DFT results

compound	symmetry	case	functional	remark	result
Ta4Ru3RhGa2Al2	Imm2, orthorhombic	-	DFT (PBEsol)	doubtful: it relaxed to a cell whose proportions differ from the given one's by over 8%	K0 220 GPa
HfTaGe	I4/mmm	(100) surface, 7.7 Å film	MACE-MPA-0 (machine-learned potential)	-	surface energy 2.04 J/m2
Pt2PdZn4	I4/mmm	Cd substituting for Zn, 1 in 16	DFT (PBEsol)	-	DOS near EF (about ±0.4 eV) 0.286 states/eV per atom
AgPdZnSi2	C2	-	HSE12	-	computed VBM–CBM gap 0.00 eV